Simulation summary

Sb substituting for Se in Mg3HgSe4 in P-43m (1 in 16) was studied in DFT-HSE06 (remark: doubtful: it includes the strain energy of another functional's geometry), where its substitution energy E_sub equals 3.3 eV. A Sb-on-S substitution (SbS) (next to 2 In and 1 Sc) in monoclinic ScInS3 in #9 (1/18 substitution) was studied in GAM (remark: doubtful: it includes the strain energy of another functional's geometry), where its substitution energy E_sub equals 2.0 eV. Within DFT-HSE06, a Pb-on-Mo substitution (PbMo) (site 2 of 3) in cubic Nb9Mo7 in #221 (1/14 substitution) is found to have a substitution energy E_sub of 0.9 eV. A B-on-Al substitution (BAl) in hexagonal Zr5AlSn3 in #193 (1/4 substitution) was studied in DFT-HSE06, where its substitution energy E_sub equals -0.4 eV. A Fe-on-Cu substitution (FeCu) in rhombohedral BaNiCu2 in #166 (1/16 substitution) was studied in vdW-DF2 (remark: doubtful: it includes the strain energy of another functional's geometry), where its substitution energy E_sub equals 0.5 eV. Within DFT-HSE06, As substituting for P (site 5 of 7) in Ga2Al5P7 in R3m (1 in 21) (remark: doubtful: it includes the strain energy of another functional's geometry) is found to have a substitution energy E_sub of 0.3 eV. Within DFT (LDA), a Cu-on-Ga substitution (CuGa) (site 2 of 2) in beta-gallium(III) selenide (1/12 substitution) (remark: doubtful: it includes the strain energy of another functional's geometry) is found to have a substitution energy E_sub of 1.9 eV. A Ti-on-Zr substitution (TiZr) (14-fold site) in tetragonal Zr3Pt5 in #123 (1/12 substitution) was studied in DFT-r2SCAN, where its substitution energy E_sub equals 0.5 eV. An Au-on-Pd substitution (AuPd) in monoclinic PdSn4 in #12 (1/6 substitution) was studied in DFT (LDA) (remark: doubtful: it includes the strain energy of another functional's geometry), where its substitution energy E_sub equals 0.8 eV. In substituting for Si (site 1 of 2) in orthorhombic SiAs2 in Pbam (1 in 16) was studied in r2SCAN+D3(BJ), where its substitution energy E_sub equals 0.8 eV. Within DFT-HSE06, an Al-on-In substitution (AlIn) in hexagonal InGaO3 (1/8 substitution) (remark: doubtful: it includes the strain energy of another functional's geometry) is found to have a substitution energy E_sub of -2.9 eV. Within PET-OMat-S (machine-learned potential), an Ir-on-Si substitution (IrSi) in CrB-type scandium monosilicide (1/14 substitution) is found to have a substitution energy E_sub of 0.1 eV. Nb substituting for V (site 2 of 3) in V5Pd in C2/m (1 in 20) was studied in DFT-HSE06, where its substitution energy E_sub equals 0.3 eV. A Ge-on-P substitution (GeP) in monoclinic Ca4PBr5 in #12 (1/4 substitution) was studied in BEEF-vdW (remark: doubtful: it includes the strain energy of another functional's geometry), where its substitution energy E_sub equals 2.7 eV. Zr substituting for Ca in CaCuIn2 in Cmcm (1 in 8) was studied in PET-OMat-S (machine-learned potential), where its substitution energy E_sub equals 1.2 eV. Within PET-OMat-S+D3(BJ) (machine-learned potential), a Sn-on-Cu substitution (SnCu) in stannite copper zinc germanium sulfide in #121 (1/10 substitution) is found to have a substitution energy E_sub of 1.9 eV.